Crystal; Space group; System; Functional; Calculated E_g [eV]; experiment
ordered LiCl₀.₅Br₀.₅; R3̄m, #166; -; HSE; 6.36; -
Al5N2P3; R3m; -; HSE; 0.64; -
Zn₂Sc₆CO; Fm3̄m, #225; -; HSEsol; 0.00; -
hafnium dioxide (HfO₂); Pca2₁, #29; -; r2SCAN0; 7.18; HfO2 (amorphous): band gap 5.7 eV (electron energy loss spectroscopy)
PtMo₃Ta₄; Pmmm, #47; -; GGA-PBEsol; 0.00; -
Al₇Pt; Fmmm, #69; -; HSE; 0.00; -
LiNbO3-type magnesium metastannate; -; -; PBE0-1/3; 5.68; MgSnO3 (phase not stated): optical gap 3.38 eV (film, direct allowed, spray-deposited from 1:1 Mg:Sn solution, annealed at 500 C, Tauc plot)
GaSiO₃; P3̄1m, #162; +0.75% [0001]/[112̄0] shear strain; r²SCAN; 4.58; -
ordered Cd₀.₅Zn₀.₅S₀.₂₅Te₀.₇₅; Pm, #6; -; GGA-PBEsol; 0.00; -
Zr3S5Se; Cm; on the lattice of Sn3S5Se; HSEsol; 1.49; -
Mg3Hg3Se5Te; P3m1; on the lattice of Cd3Hg3Se5Te; r²SCAN; 0.00; -
InKS₂; R3̄m, #166; -; SOGGA; 2.02; -
WCo; Pm3̄m, #221; at the lattice parameters of CoFe; SCAN; 0.00; -
Ga4Al3NAs6; R3m; -; r2SCAN0; 1.28; -
AlB₂P₃; P3m1, #156; under 10 GPa; LDA; 0.00; -
Sc4NiPt3Sb4; P-43m; -; HSE; 0.53; -